DFT results

We ran DFT (r2SCAN) on the (101) facet of MgSi2B12 in Pnma (top layer B, then SiB3) and found that its work function is 4.2 eV. We ran hybrid DFT (HSE06) on the (130) surface of MgAl2O4 in Cmcm (ending in MgO over 2 O, from the bulk band edges) and found that its electron affinity is -0.5 eV. When the (310) facet of Tl4SrMn3F12 in Im-3m (top layer F (out of 3 F), then F, from the bulk band edges) is calculated with r2SCAN+U, the electron affinity is 2.1 eV. When Ru at an interstitial site (Ru_i) in 2H-WSe2 is calculated with DD-RSH-CAM, the transition level above valence band (+2/+1) is 0.15 eV, the transition level below conduction band (+2/+1) is 1.36 eV, the transition level above valence band (+1/0) is 0.81 eV, the transition level below conduction band (+1/0) is 0.71 eV, the transition level above valence band (0/-1) is 1.23 eV and the transition level below conduction band (0/-1) is 0.28 eV. When the random-alloy phase of ScxNp1−xN (x = 0.5) in Fm-3m is calculated with DFT (r2SCAN), the mean sizes of spin moments in atomic spheres (Np) is 2.83 μB and the mean sizes of spin moments in atomic spheres (N) is 0.09 μB. When the (311) facet of Ca2BiO4 in Fd-3m (top layer O (out of 4 O), then half a plane of Ca, 3 O (out of 4 O) and Bi) is calculated with DFT (r2SCAN), the outer atoms move out from slab middle (O) is 0.03 Å. When CrTa2F12 in P-1 is calculated with hybrid DFT (HSE06), the theoretical layer band gap is 3.66 eV. We ran DFT (r2SCAN) on the (001) facet of ScSn3 in Cmcm (top layer ScSn3, then ScSn3) and found that its surface energy is 0.8 J/m2. We ran hybrid DFT (HSE06) on the (101) surface of Bi2AlSe2BrCl4 in P-1 (ending in half a plane of Br over Cl, from the bulk band edges) and found that its ionization energy is 6.9 eV. When interstitial Se (Se_i) in Be2SeS in I-42d is calculated with r2SCAN with HSE06 band edges, the transition level above valence band (+2/+1) is 0.65 eV, the transition level below conduction band (+2/+1) is 3.04 eV, the transition level above valence band (+1/0) is 0.83 eV and the transition level below conduction band (+1/0) is 2.86 eV. When a random alloy of Ba3Ta2.5Nb2.5O15 in P4/mbm is calculated with DFT (r2SCAN), the mean nearest neighbour distances (Ta–O) is 1.99 Å and the mean nearest neighbour distances (Nb–O) is 2.00 Å. We ran DFT (r2SCAN) on the (100) surface of Sr10Al4Si6O in Immm (ending in Sr10Al4Si6O over Sr10Al4Si6O) and found that its tensile surface stress averaged over directions is 0.4 N/m. When O-site N (N_O) in monteponite (CdO) is calculated with r2SCAN with HSE06 band edges, the unpaired electrons (charge +1) is 2 and the unpaired electrons (charge 0) is 1. We ran r2SCAN+rVV10 with HSE06 band edges on Ca-site Li (Li_Ca) in Ba2CaBi2 in Cmc2_1 and found that its transition level above valence band (0/-1) is 0.06 eV and its transition level below conduction band (0/-1) is 1.31 eV. We ran hybrid DFT (HSE06) on a N–C defect pair (N_O–C_Si) in low quartz (SiO2) and found that its binding energy (positive if they attract) (Fermi level at mid-gap) is 0.70 eV and its binding energy (positive if they attract) (between neutral defects) is 0.84 eV. We ran r2SCAN with HSE06 band edges on Ba-site K (K_Ba) in Ba2Cu2Cd2S5 in C2/m (remark: further charges may be stable) and found that its unpaired electrons (charge 0) is 1 and its unpaired electrons (charge -1) is 0.00. We ran r2SCAN with HSE06 band edges on H at an interstitial site (H_i) in maricite-type AgMgVO4 and found that its transition level above valence band (+1/0) is 2.76 eV, its transition level below conduction band (+1/0) is 1.06 eV, its transition level above valence band (0/-1) is 3.52 eV and its transition level below conduction band (0/-1) is 0.29 eV. We ran DFT (r2SCAN) on the (10-1) surface of Ca2ScRuO6 in P21/c (ending in O over O and O) and found that its surface energy is 1.5 J/m2. When an Y–C defect pair (Y_Al–C_N) in wurtzite AlN is calculated with DFT (r2SCAN), the metastable transition level above valence band (+3/+2) is 0.08 eV, the metastable transition level above valence band (+2/+1) is -0.22 eV and the metastable transition level above valence band (+1/0) is 0.10 eV. When Si-site Al (Al_Si) in Mg2SnSiAs4 in I-4 (in the growth that favours it most) is calculated with r2SCAN+rVV10 with HSE06 band edges, the formation energy with Fermi level at valence band top (charge +1) is 1.27 eV, the formation energy with Fermi level at valence band top (charge 0) is 1.21 eV and the formation energy with Fermi level at valence band top (charge -1) is 1.27 eV. When the (111) facet of antiperovskite Fe3SnC (top layer C, then Fe3Sn) is calculated with DFT (r2SCAN), the work function is 5.1 eV. When the (110) facet of Ag2MgSiS4 in I-4 (top layer half a plane of AgMg, then S) is calculated with DFT (r2SCAN), the surface energy is 0.6 J/m2. We ran r2SCAN+U on Ba2VSi2O8 in P4bm and found that its energy above hull is 0.0 meV/atom and its density is 4.47 g/cm³. When the (100) facet of Ba2HfSnO6 in Fm-3m (top layer Ba2O2, then HfSnO4, from the bulk band edges) is calculated with DFT (r2SCAN), the electron affinity is -0.8 eV. We ran DFT (r2SCAN) on a Ge–Ge defect pair (Ge_Si–Ge_Si) in c-Si and found that its lowest energy found relative to the nearest pair (charge 0, 3.85 Å apart) is 0.00 eV, its lowest energy found relative to the nearest pair (charge 0, 4.52 Å apart) is 0.00 eV and its lowest energy found relative to the nearest pair (charge 0, 5.45 Å apart) is 0.00 eV. We ran r2SCAN with HSE06 band edges on interstitial C in Al3BC3 in P63cm and found that its zero phonon line (electron capture at charge -1) is 1.49 eV, its relaxation energy (electron capture at charge -1) is 0.48 eV, its mean phonon energy (electron capture at charge -1) is 92 meV, its lower bound on the Huang Rhys factor (electron capture at charge -1) is 5.2, its classical barrier to nonradiative capture (electron capture at charge -1) is 0.53 eV and its emission peak if radiative (electron capture at charge -1) is 1.01 eV. When Rh3Te4 in C2/m is calculated with DFT (r2SCAN), the nearest neighbours (Rh–Te) is 2.61 Å. We ran DFT (r2SCAN) on the (100) facet of Ag2ZnSiO4 in I-4 (top layer O, then O and Ag2ZnSi) and found that its outer atoms move out from slab middle (O) is -0.38 Å. When O-site F (F_O) in Mo2O4(P2O7) in Pnma (site 4c at 0.05 0.25 0.08) is calculated with DD-RSH-CAM, the transition level above valence band (+1/0) is 3.34 eV and the transition level below conduction band (+1/0) is 2.90 eV. When an Y–O defect pair (Y_Ca–O_F) in CaF2 in Fm-3m is calculated with DFT (r2SCAN) (remark: the host may rearrange around O_F–Y_Ca(-2)), the transition level above valence band (0/-2) is 8.21 eV. We ran r2SCAN+rVV10 on the (001) facet of Ba3Ga2Sb4 in C2/m (top layer Ba, then Sb) and found that its work function is 2.4 eV. When Fe on Mg's site in Mg2ZnTe3 in Cc (site 4a at 0 0.08 0, in the growth that favours it most) is calculated with r2SCAN+rVV10 with HSE06 band edges (remark: further charges may be stable), the formation energy with Fermi level at valence band top (charge +1) is -0.17 eV, the formation energy with Fermi level at valence band top (charge 0) is 0.51 eV, the formation energy with Fermi level at valence band top (charge -1) is 2.67 eV and the formation energy with Fermi level at valence band top (charge -2) is 6.49 eV.